[PBEsol] rhombohedral GaRhRuMn (R3m): mean atomic volume = 13.1 Å³ per atom
[HSE06] orthorhombic FeHf₂Si (Pmmn) (remark: doubtful): mean atomic volume = 17.6 Å³ per atom